crystal & symmetry & system & functional & highest local vibrational mode (LVM) frequency with only this atom allowed to move [cm⁻¹] & Einstein-oscillator wavenumber ν̃_E for one atom vibrating along its second-stiffest axis in an otherwise rigid lattice [cm⁻¹] & single-atom vibrational frequency in the softest direction with all other atoms frozen [cm⁻¹] \\
\hline
monoclinic InGaZnO₄ (IGZO) & P2/m, monoclinic & interstitial F atom (Fᵢ), Ga and Zn ordered in rows, charge -1, Cs symmetry, atom: the defect's F, with 1 Ga, 2 Zn and 6 O as neighbours & r²SCAN & 468 & 467 & 288 \\